DFT results

gas-phase reaction YCp3(py) → YCp3 + pyridine, py: pyridine / PBE0-D3(BJ) (remark: not checked against measurements) / bond dissociation enthalpy at 298 K: 68.1 kJ/mol / reaction entropy at 298 K and 1 bar: 158 J/(mol K)